A Ba dopant on a W site in 2H-WS2 was studied in DD-RSH-CAM (remark: not converged with the cell's size), where its E(1−/0) - E_VBM equals 0.39 eV, its E_CBM - E(1−/0) equals 1.23 eV, its E(2−/1−) - E_VBM equals 1.20 eV and its E_CBM - E(2−/1−) equals 0.41 eV.
an isolated pair of neutral Br and Sb atoms (lowest electronic state found, head-on collision, by centre-of-mass energy) was studied in scalar-relativistic r2SCAN (remark: not checked against measurements), where its closest-approach distance at 1 eV equals 1.949 Å, its closest-approach distance at 3 eV equals 1.870 Å, its closest-approach distance at 10 eV equals 1.701 Å, its closest-approach distance at 30 eV equals 1.476 Å, its closest-approach distance at 100 eV equals 1.180 Å and its closest-approach distance at 300 eV equals 0.923 Å.
Within HSE06 (relaxed in HSE06), amorphous indium gallium oxide (In:Ga = 1:1 in atomic ratio) with interstitial hydrogen (mean over sites) (remark: a learned potential made the glass; not checked against measurements; the RPA puts such levels lower in energy; some of its traps are shallow in r2SCAN, and may ionise in a larger cell) is found to have an E_CBM - E(1−/1+) of -0.70 eV and an Ec − E(+1/-1), both charge states taken after any downhill hop of -0.70 eV.
oxygen interstitial (O_i) in a-In-Ga-Zn-O with In:Ga:Zn = 2:1:2 (at a site where it rests at charge 0 as a peroxide ion, with O bonded to Zn at 1.99 Å, Zn at 1.99 Å, and O bonded to Zn at 1.96 Å, In at 2.24 Å) was studied in HSE06 (remark: a learned potential made the glass; not checked against measurements, and a related check on crystals missed; one site in one model), where its E(2−/0) - E_VBM equals 1.82 eV.
An O atom (bonded to 1 In, 1 Ga and 1 Zn; 3.24 Å from the defect) at interstitial H (charge -1; as a hydroxyl; nearest metals Zn at 2.6 Å, In at 2.7 Å, In at 2.7 Å, Ga at 3.0 Å and Ga at 3.3 Å) in low-density amorphous structure of InGaZnO4 at 5.24 grams per cubic centimetre was studied in LAK on r2SCAN geometries (remark: such values missed their lab check; a learned potential made the glass; metals trap two of the electrons, and in HSE06 such forms are almost never as stable as charge +1; includes a lasting rearrangement of the glass), where its nuclear quadrupole coupling constant C_Q of ¹⁷O equals 4.51 MHz.
the reaction CH2CHCH2* + O* → CH2CHCH* + OH* on Co(0001) was studied in rev-vdW-DF2, where its dTS(C-H), breaking bond equals 1.46 Å, its forming H-O bond distance at the TS equals 1.25 Å, its rigid-slab imaginary frequency at the first-order saddle point, given as a positive number equals 1494 cm^-1, its Bader charge on the adsorbate in the transition state (net) equals -1.34 e and its zero-point energy correction to the forward activation energy equals -0.13 eV.
the aqueous cleavage of the Si-O bond of Si(OSi(OH)3)2(OH)-OSi(OH)3 (a cluster model of SiO2) by F⁻ (3 further explicit waters, etchant at 1 mol/L, associative path) was studied in ωB97M-V/C-PCM//B3LYP-D4 (remark: this method missed its lab check; the change with temperature is unreliable), where its log10(k_Eyring/s⁻¹) per bond at 80 °C with 1 mol/L etchant equals 4.1.
InCl2(H2O)–PH2 + H3O⁺(aq) (In–P acid hydrolysis, InP cluster model) (3 further explicit waters, etchant at 1 mol/L, hydrolysis) was studied in ωB97M-V/SMD//B3LYP-D4 (remark: this method missed its lab check; the change with temperature is unreliable; the metal has fewer neighbors than in many solids, so may react far more easily than its film; the metal may hold too few waters; ωB97M-V's barriers on metals are below measured ones), where its Δ‡G at 80 °C (greatest increase from the reactants or any preceding local minimum) equals 90.8 kJ mol⁻¹, its log10(k_Eyring/s⁻¹) per bond at 80 °C with 1 mol/L etchant equals -0.6, its Δ‡G at 160 °C (greatest increase from the reactants or any preceding local minimum) equals 108.1 kJ mol⁻¹ and its log10(k_Eyring/s⁻¹) per bond at 160 °C with 1 mol/L etchant equals -0.1.
A pair made of an O vacancy and a N dopant on an O site in ferroelectric orthorhombic HfO2 (charge 0, spin 1/2, on the O site with 3 Hf at a mean 2.10 Å and the O site with 4 Hf at a mean 2.18 Å, about C1 symmetry, nucleus: O with 3 Hf at 2.06 to 2.15 Å, 2.1 Å from the atom with the most spin) was studied in DD-PBE0 on HSE06 geometries (remark: the electron may be partly the host's own), where its isotropic ¹⁷O HFCC equals -11.3 MHz, its A_dip(¹⁷O) (A∥ = A_iso + 2A_dip) equals -3.18 MHz, its e²qQ/h for ¹⁷O equals 1.19 MHz and its Voronoi atomic spin population ρ equals 0.046 electrons.
Within r2SCAN, an extra Ru atom in amorphous Zn2SiO4 (charge -1, Fermi level at mid-gap, mean over cells' lowest sites) (remark: not checked against measurements; a learned potential made the glass; charge or spin leaves the guest in some cells) is found to have a solution energy with bulk ruthenium as the reference state of 4.70 eV and an E_sol vs. isolated Ru atom of -1.57 eV.
Within ωB97X-D3(BJ), gaseous HfF(NH3) (name: amminefluorohafnium) is found to have a Hf-F internuclear distance of 1.912 Å, a Hf-N internuclear distance of 2.362 Å and a F–Hf–N angle of 175 degrees.
Within r2SCAN-D4//ωB97X-D3(BJ), the gas-phase electron-impact dissociative ionization Ru(C2H4) + e⁻ → Ru⁺ + C2H4 + 2e⁻ (remark: not checked against measurements; an atom's spin-orbit lowering may be too small) is found to have a 0 K thermochemical threshold energy of 9.23 eV.
the CH2C* + O* → CHC* + OH* step on the (110) surface of Mo was studied in r2SCAN+rVV10//rev-vdW-DF2 (remark: the same calculation in rev-vdW-DF2 missed its lab check; only an estimate, as no saddle converged), where its E_act vs. separately adsorbed reactants equals 1.04 eV.
Within ωB97M-V//ωB97X-D3(BJ), the gas-phase ion-pair formation e⁻ + BCl(NEt2) → B(NEt2)⁺ + Cl⁻ + e⁻ (remark: not checked against measurements) is found to have a 0 K thermochemical threshold energy of 8.09 eV.
Titanium impurity atoms dissolved in CoSi2 in Fm-3m (rich limits set by the pure elements or spontaneous vacancies, ignoring other compounds) was studied in RPBE on r2SCAN geometries (remark: not checked against measurements), where its Q_int (equilibrium, Co-rich, from the most stable site) equals 2.94 eV and its Q_int (equilibrium, Si-rich, from the most stable site) equals 2.94 eV.
yttrium-doped Hf0.5Zr0.5O2 in the polar Pca2_1 phase, Y on 6.25% of cation sites with compensating V_O on 1.56% of O sites ((001) film at +2% biaxial strain, one quasi-random Hf15Zr15Y2O63 cell, uniform polarization reversal with the polar and spacer layers swapping roles) was studied in r2SCAN+rVV10, where its average displacement of the anions with respect to the cations equals 0.488 Å and its average dynamical charge per anion along the switching path equals -1.87 e.